Computed values

According to PET-MAD-S 1.6 (machine-learned potential), Pd2CuIn (#156) has a volume of 16.2 Å³/atom.
At the PBE level, RuRhAl2 (#225) shows a volume of 13.5 Å³/atom.
According to PET-OMat-S (machine-learned potential), InGaAl8As10 (#8) (under biaxial strain of -2% in the (100) plane) has a volume of 23.4 Å³/atom.
According to SevenNet-0 (machine-learned potential), Li2NiCuO4 (#119) has a volume of 8.8 Å³/atom.